DFT results

r²SCAN+rVV10 gives polar orthorhombic (Pca21) HfO2 with Sc on 6.25% of the cation sites and compensating vacancies on 1.56% of the O sites (in-plane lattice fixed to the polar phase's (001) plane at -1% biaxial strain, most stable orientation of this phase, one Hf30Sc2O63 special quasirandom structure) a volume per cation site of 32.68 Å³ and a mean in-plane stress (positive if tensile) of -4.9 GPa.
r²SCAN+rVV10 predicts that rock salt GaN with Sr on 4.17% of the cation sites and Hf on 4.17% of the cation sites (stress-free, one quasi-random Ga44Sr2Hf2N48 cell) has a volume per cation site of 19.63 Å³.
r²SCAN+rVV10 gives Y/Nb co-substituted Pca2₁ ZrO2 (Y on 6.25% of cation sites, Nb on 6.25% of cation sites) ((001) film, equibiaxial strain +2%, one SQS realization (Zr28Y2Nb2O64), lowest unconstrained path found for polarization switching in 32 f.u.) a volume per cation site (at the transition state) of 35.30 Å³ and a calculated band gap (at the transition state) of 3.71 eV.
r²SCAN+rVV10 predicts that Al/W co-substituted Pca2₁ HfO2 (Al on 6.25% of cation sites, W on 3.12% of cation sites) (no applied stress, one SQS realization with cell contents Hf29Al2WO64) has a volume per cation site of 32.78 Å³ and a mean polar displacement of the anions from their fluorite sites of 0.255 Å.
r²SCAN+rVV10 predicts that wz-ZnO:Li,Sc with 16.7% Li and 16.7% Sc as percentages of all cation sites (unstressed, one Zn32Li8Sc8O48 SQS, uniform polarity inversion across the flat-layer hexagonal state) has a volume per cation site (at the transition state) of 22.74 Å³, a c/a ratio (at the transition state) of 1.293 and a calculated band gap (at the transition state) of 1.58 eV.
r²SCAN+rVV10 gives polar orthorhombic (Pca21) Hf0.5Zr0.5O2 with Ti on 12.5% of the cation sites ((111) film at +2% biaxial strain, one quasi-random Hf14Zr14Ti4O64 cell) a volume per cation site of 33.82 Å³, a mean polar displacement of the anions from their fluorite sites of 0.219 Å and a mean in-plane stress (positive if tensile) of 4.6 GPa.
r²SCAN+rVV10 gives wurtzite Zn0.67Mg0.33O with Hf on 4.17% of the cation sites and compensating vacancies on 4.17% of the cation sites (stress-free, one quasi-random Zn28Mg16Hf2O48 cell, lowest unconstrained path found for polarization reversal in 48 formula units) a volume per cation site (at the transition state) of 22.88 Å³, a c/a ratio (at the transition state) of 1.361 and a calculated band gap (at the transition state) of 2.29 eV.
r²SCAN+rVV10 gives polar orthorhombic (Pca21) HfO2 with La on 6.25% of the cation sites and compensating vacancies on 1.56% of the O sites ((001) film, equibiaxial strain +1%, one SQS realization (Hf30La2O63), lowest unconstrained path found for polarization switching in 32 f.u.) a volume per cation site (at the transition state) of 34.36 Å³ and a calculated band gap (at the transition state) of 4.39 eV.
r²SCAN+rVV10 predicts that Er:ZrO2 in the antipolar Pbca phase, 6.25 cation% Er, with compensating V_O on 1.56% of O sites (in-plane lattice fixed to the polar phase's (111) plane at 0% biaxial strain, most stable orientation of this phase, one Zr30Er2O63 special quasirandom structure) has a volume per cation site of 34.04 Å³ and a mean in-plane stress (positive if tensile) of 0.5 GPa.
r²SCAN+rVV10 gives polar orthorhombic (Pca21) Hf0.25Zr0.75O2 with Y on 6.25% of the cation sites and compensating vacancies on 1.56% of the O sites (no applied stress, one SQS realization with cell contents Zr23Hf7Y2O63) a volume per cation site of 34.06 Å³ and a mean polar displacement of the anions from their fluorite sites of 0.272 Å.
r²SCAN+rVV10 predicts that planar-constrained hexagonal h-Zn0.67Mg0.33O doped with La on 8.33% of cation sites and charge-balanced by 4.17% cation vacancies (no applied stress, one SQS realization with cell contents Zn26Mg16La4O48) has a volume per cation site of 23.40 Å³ and a c/a ratio of 1.248.
r²SCAN+rVV10 gives rock salt-type GaN:Li,Hf (12.5% Li, 25% Hf, relative to all cations) (no applied stress, one SQS realization with cell contents Ga30Hf12Li6N48) a volume per cation site of 20.86 Å³.